DFT results

1. fcc-Ir bicrystal with interstitial O at the asymmetric Σ27 (1 -4 1)/(-11 -4 5) interface, 35.4° misorientation, site ranked 88 of 123 from the most stable by a learned potential, 1.06 solute atoms per nm²: PBEsol + Landauer transport (remark: the same calculation in r2SCAN missed its lab check on pure metals' clean boundaries) added area-specific resistance vs. the undoped boundary 0.042 fΩ m², RA product 0.652 fΩ m², 1 − T̄ for electrons incident from the (1 -4 1) grain (T̄ = mean transmission probability) 57.6 %, 1 − T̄ for electrons incident from the (-11 -4 5) grain (T̄ = mean transmission probability) 56.9 %, area-normalized Landauer conductance 0.8773 ×10¹⁵ S/m²
2. Mn in fcc Cu (at the Σ3 (112)[1-10] STGB), substituting for Cu, 6.39 solute atoms per nm²: r2SCAN + Landauer transport (remark: this method missed its lab check on pure metals' clean boundaries; what a magnetic solute adds depends strongly on the functional; may not be converged) added area-specific resistance vs. the undoped boundary 0.145 fΩ m², RA product 0.250 fΩ m², mean electron reflection probability 22.0 %, area-normalized Landauer conductance 0.8793 ×10¹⁵ S/m²
3. Ta substituting for Sc at the Σ3 (112)[1-10] symmetric tilt grain boundary in L12 Al3Sc, 1.22 solute atoms per nm²: LAK + Landauer transport (remark: the same calculation in r2SCAN missed its lab check on pure metals' clean boundaries; may not be converged) added area-specific resistance vs. the undoped boundary 0.080 fΩ m², RA product 1.85 fΩ m², mean electron reflection probability 50.9 %, area-normalized Landauer conductance 0.2754 ×10¹⁵ S/m²
4. Si substituting for Al at the Σ5 (310)[001] symmetric tilt grain boundary in θ-CuAl2, 1.1 solute atoms per nm²: r2SCAN + Landauer transport (remark: this method missed its lab check on pure metals' clean boundaries; may include another fault beside the boundary; may not be converged) added area-specific resistance vs. the undoped boundary 0.035 fΩ m², RA product 0.537 fΩ m², mean electron reflection probability 33.2 %, area-normalized Landauer conductance 0.6186 ×10¹⁵ S/m²
5. Sc at the Σ3 symmetric tilt GB (coherent twin, plane (112), axis [1-10]) in bcc Mo, substituting for Mo, 2.74 solute atoms per nm²: LAK + Landauer transport (remark: the same calculation in r2SCAN missed its lab check on pure metals' clean boundaries; the solute hardly binds there; the solute's site lies off the boundary plane; may not be converged) added area-specific resistance vs. the undoped boundary 0.192 fΩ m², RA product 0.868 fΩ m², mean electron reflection probability 50.0 %, area-normalized Landauer conductance 0.5761 ×10¹⁵ S/m²
6. Zn impurity at the fcc Rh Σ9 (114)[1-10] symmetric tilt GB, substituting for Rh, 0.82 solute atoms per nm²: LAK + Landauer transport (remark: the same calculation in r2SCAN missed its lab check on pure metals' clean boundaries; may not be converged) added area-specific resistance vs. the undoped boundary 0.045 fΩ m², RA product 0.444 fΩ m², mean electron reflection probability 51.5 %, area-normalized Landauer conductance 1.160 ×10¹⁵ S/m²
7. F at the symmetric Σ9 (114)[1-10] tilt GB in W (bcc), interstitial, 4.69 solute atoms per nm²: PBEsol + Landauer transport (remark: the same calculation in r2SCAN missed its lab check on pure metals' clean boundaries; the solute changed the boundary's structure; may not be converged) added area-specific resistance vs. the undoped boundary 0.39 fΩ m², RA product 1.62 fΩ m², mean electron reflection probability 60.6 %, area-normalized Landauer conductance 0.3742 ×10¹⁵ S/m²
8. Ta substituting for Ni at the Σ3 (111)[1-10] symmetric tilt grain boundary in CsCl-type NiAl, 7.04 solute atoms per nm²: r2SCAN + Landauer transport (remark: this method missed its lab check on pure metals' clean boundaries; the solute changed the boundary's structure; may not be converged) added area-specific resistance vs. the undoped boundary 1.17 fΩ m², RA product 1.87 fΩ m², mean electron reflection probability 66.9 %, area-normalized Landauer conductance 0.3572 ×10¹⁵ S/m²
9. Sn occupying Ti sites at the (113) twin plane in C54 TiSi2, 2.79 solute atoms per nm², with a the shortest axis and c the longest: LAK + Landauer transport (remark: the same calculation in r2SCAN missed its lab check on pure metals' clean boundaries; may not be converged) added area-specific resistance vs. the undoped boundary 0.88 fΩ m², RA product 2.54 fΩ m², mean electron reflection probability 60.5 %, area-normalized Landauer conductance 0.2384 ×10¹⁵ S/m²
10. Σ9(221)[1-10] STGB in CsCl-type RuAl with W substituted for Ru, 1.25 solute atoms per nm²: LAK + Landauer transport (remark: the same calculation in r2SCAN missed its lab check on pure metals' clean boundaries; may not be converged) added area-specific resistance vs. the undoped boundary 0.32 fΩ m², RA product 1.22 fΩ m², mean electron reflection probability 62.7 %, area-normalized Landauer conductance 0.5133 ×10¹⁵ S/m²
11. magnesium impurity at the Σ5 (210)[001] symmetric tilt boundary in fcc aluminum, substituting for Al, 2.8 solute atoms per nm²: LAK + Landauer transport (remark: the same calculation in r2SCAN missed its lab check on pure metals' clean boundaries; may not be converged) added area-specific resistance vs. the undoped boundary 0.123 fΩ m², RA product 0.572 fΩ m², mean electron reflection probability 44.2 %, area-normalized Landauer conductance 0.7722 ×10¹⁵ S/m²